Computed values

hafnium diselenide in R-3m, No. 166, 4 GPa by HSE06+D3 (remark: doubtful: two programs disagree under rev-vdW-DF2) -> theoretical E_gap 0.56 eV; vs lab value: HfSe2 (1T) at ambient pressure: band gap 1.1 eV (indirect)
HgZn2S3 in C2, No. 5 by PET-OMat-S (machine-learned potential) -> G_VRH 26.28 GPa, Hill-averaged Young's modulus 67.24 GPa, VRH Poisson's ratio 0.279, isotropic aggregate VP 3.854 km s⁻¹, transverse sound velocity vt of the polycrystalline aggregate 2.133 km s⁻¹, Debye temperature ΘD from the average sound velocity 258.6 K
MgAu5 in P-62m, No. 189 by HSEsol -> cell volume per atom 17.0 A^3/atom
SnH in R-3m, No. 166 by HSE06+D3 (remark: doubtful: it relaxed to a cell whose proportions differ from the given one's by over 8%) -> theoretical E_gap 0.66 eV
Pb4SnSTe4 in R-3m, +2% biaxial strain in the (10-10) plane, other dimensions held by PET-OMAD-S (machine-learned potential) -> total energy per atom referenced to zero strain 7.245 meV per atom, average in-plane stress (tensile positive) 1.788 GPa
CdPb3S2Se2 in Pmm2, No. 25 by DFT (PBEsol) -> wavenumber of the lowest-lying optical phonon at the Brillouin zone centre (negative if imaginary) 26.35 1/cm
strontium selenide in P6_3/mmc, No. 194 by DFT (r2SCAN) -> bulk elastic modulus 44 GPa; vs lab value: SrSe (Fm-3m): bulk modulus 46.7 GPa (298 K, isothermal)
CdZnS2 in P3m1, No. 156 by PET-MAD-S 1.6 (machine-learned potential) -> energy relative to the P63mc phase -0.52 meV per atom
CdAt2 in R-3m, No. 166 by optB88-vdW -> ΔEf -0.68 eV atom⁻¹
Cs4TlICl4 in I4/m, No. 87 by DFT (r2SCAN) -> harmonic average of the effective mass of holes over crystal directions 0.611 m_e, highest Gamma-point phonon wavenumber of the calculated cell 131.4 1/cm, mixing energy relative to Cs4TlCl5 and Cs4TlI5 in the I4 structure 11.97 meV per atom
Cu2Ga2Se3S in C2, No. 5, 2 GPa by DFT (r2SCAN) -> wavenumber of the lowest-lying optical phonon at the Brillouin zone centre (negative if imaginary) 65.23 1/cm
CoNi2Cu3Sn6 in R-3, No. 148 by DFT (PBEsol) -> density of electronic states g(E) within roughly 0.4 eV on either side of the Fermi level 0.504 states/eV per atom, G_VRH 46.08 GPa, Hill-averaged Young's modulus 121.7 GPa, highest Gamma-point phonon wavenumber of the calculated cell 252.3 1/cm, mixing energy relative to NiCuSn2 and CoCuSn2 in the P-3m1 structure 0.881 meV per atom, VRH Poisson's ratio 0.320
SnSiTe3 in P-31m, No. 162 by r2SCAN+rVV10+SOC -> density of electronic states g(E) within roughly 0.4 eV on either side of the Fermi level 0.331 states/eV per atom
Ba2SrH3O3Br3 in R3, No. 146, uniaxial [11-20] strain of +1% by DFT (PBEsol) -> total energy per atom referenced to zero strain 0.228 meV per atom, uniaxial stress (tension positive) 0.359 GPa
BaCu3O4 in Cmmm by DFT (PBEsol) -> ΔEf -1.13 eV atom⁻¹
Be4TeO3 in Amm2, No. 38 by TM (remark: doubtful: the cell and its end members may not have kept one structure) -> mixing energy relative to BeO and BeTe in the P42/mnm structure 596.6 meV per atom
Sc2Ru3Pt in R-3m, No. 166 by SevenNet-l3i5 (machine-learned potential) -> ΔEf -0.56 eV atom⁻¹
Ba4PoTe3 in Pm-3m, No. 221, (001) in-plane biaxial strain of +2.4%, no out-of-plane cell relaxation by hybrid DFT (HSE06) -> theoretical E_gap 2.31 eV
hexagonal tricobalt nitride, ε_biax = -2.25% in the (11-20) plane by HISS (remark: doubtful: the cell isn't fully relaxed) -> theoretical E_gap 0.00 eV
La2AsS in P4/mmm, No. 123 by hybrid DFT (HSE06) -> ΔEf -2.12 eV atom⁻¹
Si2CGe in P63mc, -2.25% biaxial strain in the (0001) plane by hybrid DFT (HSE06) -> theoretical E_gap 0.00 eV
AuAsO4 in C2/c by hybrid DFT (HSE06) -> theoretical E_gap 3.69 eV
Zr2TaMo3 in P2/m, No. 10 by DFT (r2SCAN) -> density of electronic states g(E) within roughly 0.2 eV on either side of the Fermi level 1.020 states/eV per atom, isotropically averaged Drude plasma energy 6.634 eV, mean ρ0 × λ over crystal directions 6.295 10⁻¹⁶ Ω m²
Ba2IrNiO6 in Fm-3m, No. 225, ε_biax = +2% in the (001) plane by hybrid DFT (HSE06) (remark: doubtful: two programs disagree under PBEsol) -> total energy per atom referenced to zero strain 6.589 meV per atom, average in-plane stress (tensile positive) 3.905 GPa